When vacancy-assisted Ti migration in NiAl (Pm-3m) (on Al's site, paired with a vacancy of Al, rich limits set by the pure elements or spontaneous vacancies, ignoring other compounds) is calculated with RPBE on r2SCAN geometries (remark: the same calculation in r2SCAN missed its lab check; an upper bound; diffusion in real samples may be far faster), the Ni-rich activation energy for diffusion via equilibrium vacancies is 2.43 eV and the Al-rich activation energy for diffusion via equilibrium vacancies is 3.47 eV.